First-principles data

- Ag6SbBi (space group P-6m2): PET-MAD-S 1.6 (machine-learned potential) formation energy 0.16 eV per atom
- rhombohedral BiSbSTe₂ (space group R3m, no. 160), under biaxial strain of +2% in the (0001) plane: r2SCAN+D4 mean electron effective mass 0.25 electron masses
- monoclinic Co₂GeSi (space group P2₁, no. 4), +0.75% uniaxial deformation along [100]: r2SCAN volume 11.3 Å³ per atom
- orthorhombic Si₂GeO₆ (space group C222, no. 21), under biaxial strain of -1.6% in the (001) plane: BLYP (remark: doubtful) hole mass (harmonic mean over directions) 2.442 m_e
- monoclinic GaAl₂B₂N₅ (space group Cm, no. 8), +2% uniaxial deformation along [001]: PBEsol energy relative to the unstrained cell 3.594 meV/atom, uniaxial stress, positive in tension 6.920 GPa
- MgSnGe2Sb4 (space group Cm): PET-MAD-S 1.6 (machine-learned potential) lowest optical phonon at the zone centre (negative if imaginary) -81.34 cm⁻¹
- trigonal ZrSn₂SiO₈ (space group P3m1, no. 156): rigid-ion Morse (force field) (remark: without LO-TO splitting) highest zone-center phonon frequency 1074 cm⁻¹
- tetragonal PtAu (space group P4/mmm, no. 123), under biaxial strain of -1% in the (110) plane: PBEsol density of states within about 0.2 eV of the Fermi level 0.844 states/eV per atom, mean Fermi velocity 4.835 10⁵ m/s, energy relative to the unstrained cell 1.257 meV/atom, mean in-plane stress, positive in tension -1.335 GPa
- tetragonal KBiF₆ (potassium hexafluorobismuthate) (space group P4₂/mcm, no. 132): PBEsol (remark: doubtful) hole mass (harmonic mean over directions) 6.022 m_e
- Cr3Si-type Nb₃Si: PBEsol (remark: doubtful) density of states within about 0.2 eV of the Fermi level 1.289 states/eV per atom
- trigonal Li₂AgHF₂ (space group P3̄m1, no. 164), -2.25% biaxial strain parallel to (0001), zero out-of-plane strain: PBE+D3(BJ) (remark: doubtful: the gap is so narrow that the bands may be crossed or inverted) calculated smallest direct gap 2.385 eV
- Pd4GeSi (space group P-6m2): r2SCAN (remark: doubtful: it includes the strain energy of another functional's geometry) formation energy -0.42 eV per atom